RPBE+D4 predicts that Mo(110) under a methylated silica monolayer that faces it with 2 metal-bound oxygens and 2 hydroxyl groups per Si8O12 cell (a model of a low-k dielectric) (remark: not checked against measurements; an idealized interface; its dispersion energy is unsure) has an energy gained as the hydroxylated monolayer bonds to the metal and releases H2 (positive if favorable) of 0.801 J/m².
RPBE+D4 gives Cu(111) under a methylated silica monolayer that faces it with 4 metal-bound oxygens per Si8O12 cell (model low-k dielectric) (remark: not checked against measurements; an idealized interface; its dispersion energy is unsure) an energy gained as the hydroxylated monolayer bonds to the metal and releases H2 (positive if favorable) of 0.462 J/m².